Formula & Space group & Theory & Au–neighbour distance averaged over the 6 closest atoms [Å] \\
\hline
Ag2Au2SeTe & Cmm2 & r2SCAN+D3(BJ) & 2.773 \\